DFT results

zinc-blende GaAs (F-43m, no. 216), vacant Ga site neighboring Ga-site Si, charge -1, spin 1/2, about C1 symmetry, nucleus: As with 3 Ga at 2.45 Å, with the most spin by r2SCAN on HSE06 geometries (remark: the isotropic part lacks core polarization; in a test radical the isotropic part was over 25% off the all-electron value) → ⁷⁵As isotropic hyperfine coupling constant a_iso 378 MHz, ⁷⁵As dipolar hyperfine coupling A_dip (A∥ = A_iso + 2A_dip) 131 MHz